| formula | case | functional | remark | mean energy of the Bi s level in the conduction band (above the valence band edge) [eV] | bottom of the Bi s level in the conduction band (above the valence band edge) [eV] | top of the Bi s level in the conduction band (above the valence band edge) [eV] | filling of the Bi s level in the conduction band [%] | share on Bi of the Bi s level in the conduction band [%] |
|---|---|---|---|---|---|---|---|---|
| 4H-SiC (space group P6₃mc) in which Bi replaces 2.78% of the Si atoms (1.3×10²¹ cm⁻³) | charge-neutral periodic doping, quasicubic site bonded to 4 carbon atoms, cell fixed to the undoped r2SCAN lattice, dopant site symmetry 3m, no spin-orbit interaction | TASK on r2SCAN geometries | not checked against measurements; another form is close in energy, and other methods may prefer it; its carriers are neither clearly free nor bound | 2.96 | 2.66 | 3.37 | 47 | 30 |